DFT results

[RPBE] Bi grain-boundary diffusion in fcc Ir along the Σ5 (210)[001] symmetric tilt boundary (remark: the same calculation in r2SCAN missed its lab check): solute segregation energy from the preferred site in bulk iridium (negative for binding) = -2.42 eV